{"formula": "ZrN (100) surface, bare before adsorption, with 9.5 × 10¹⁴ I atoms/cm² adsorbed", "case": "cell area 0.84 nm²", "xc": "rev-vdW-DF2//r2SCAN+rVV10", "vacuum level relative to the Fermi level [eV]": 4.69, "ΔΦ relative to the unmodified surface [eV]": 1.97}